4H-SiC [P63mc], Cl on C's site next to Ti on Si's site, 4H polytype, charge +2, spin 1/2, on the quasi-cubic site of C and the quasi-cubic site of Si, about Cs symmetry, nucleus: C with 3 Si at 1.82 to 1.85 Å and 1 Ti at 2.03 Å, 2.03 Å from the atom with the most spin, mean of 2 alike / HSE06 hybrid DFT / isotropic ¹³C hyperfine coupling constant -8.24 MHz / anisotropic ¹³C HFC A_aniso (A∥ = A_iso + 2A_aniso) 2.56 MHz / N↑ − N↓ in the atom's Voronoi cell 0.027 electrons / net s-electron spin within the atom's projector augmented-wave sphere -0.001 electrons / p-projected spin magnetization within the atom's PAW sphere 0.004 electrons
diamond (C), defect pair of a substitutional B dopant and a substitutional B dopant, charge -1, spin 1/2, about D3d symmetry, nucleus: C with 4 C at 1.54 Å, 4.95 Å from the atom with the most spin, mean of 6 alike / HSE06 hybrid DFT / isotropic ¹³C hyperfine coupling constant 1.75 MHz / anisotropic ¹³C HFC A_aniso (A∥ = A_iso + 2A_aniso) 0.53 MHz / N↑ − N↓ in the atom's Voronoi cell 0.003 electrons / p-projected spin magnetization within the atom's PAW sphere 0.002 electrons